* trigonal TiW2O8 in P-3m1: r²SCAN+D3(BJ) calculated band gap 2.87 eV